First-principles data

DFT-r2SCAN run on CaScSn₆ (P4/mmm) finished: bulk modulus B0 = 57 GPa
DFT-r2SCAN run on Nb₂Ag (Fmmm) finished: bulk modulus B0 = 148 GPa
r2SCAN+U run on Ba2CoReO6 (Fm-3m) finished: bulk modulus B0 = 141 GPa
DFT-r2SCAN run on ScCo₄Al₃ (P4/mmm) finished: bulk modulus B0 = 143 GPa
DFT-r2SCAN run on Ti4NbFe5 (P4/mmm) finished: bulk modulus B0 = 186 GPa
r2SCAN+rVV10 run on Cs2Zn3S4 (Ibam) finished: bulk modulus B0 = 36 GPa
DFT-r2SCAN run on CaMnPtGe₂ (I4̄m2) finished: bulk modulus B0 = 94 GPa
DFT-r2SCAN run on Zr₆MoIn (R3̄) finished: bulk modulus B0 = 98 GPa
DFT-r2SCAN run on HfPt2 (Cmcm) finished: bulk modulus B0 = 200 GPa
DFT-r2SCAN run on Pd₂Pt₉Ag (P4/mmm) finished: bulk modulus B0 = 239 GPa
DFT-r2SCAN run on Sr₃Pt₈Ga (R3m) finished: bulk modulus B0 = 119 GPa
DFT-r2SCAN run on PdPtAg₂ (P6₃/mmc) finished: bulk modulus B0 = 162 GPa
DFT-r2SCAN run on La₃Si₂O₇Cl₃ (P2₁) finished: bulk modulus B0 = 85 GPa
r2SCAN+rVV10 run on YVSeS₃ (P1̄) finished: bulk modulus B0 = 20 GPa
DFT-r2SCAN run on PdPtGe (P-62m) finished: bulk modulus B0 = 188 GPa
DFT-r2SCAN run on MgPd6In (I4mm) finished: bulk modulus B0 = 152 GPa